DFT results

ωB97X-D3(BJ) gives the bimolecular gas-phase exchange YCl3 + SiH2I2 → YCl2I + SiH2ClI a d(Y–I) of the new bond in the first product of 2.77 angstrom, a BO_Mayer(Y–I) of the new bond in product 1 of 1.07, a Hirshfeld charge of Y in the first product of 0.80 e, a Si–Cl internuclear separation for the new bond in the second-listed product of 2.04 angstrom, a Mayer bond order of the second product's new silicon–chlorine bond of 1.18 and a Hirshfeld charge on Si in the second product of 0.30 e.